Computed values

Within MACE-MPA-0 (machine-learned potential), TaWMo2Si2Ge6 (space group Imm2, orthorhombic) is found to have a polycrystalline shear modulus in the Voigt-Reuss-Hill approximation of 125.9 GPa, a Hill-averaged Young's modulus of 302.4 GPa, a Poisson's ratio νH in the Hill approximation of 0.201, an isotropic aggregate VP of 5.934 km s⁻¹, a vt (polycrystal) of 3.631 km s⁻¹ and an elastic-constant Debye temperature TD of 481.9 K.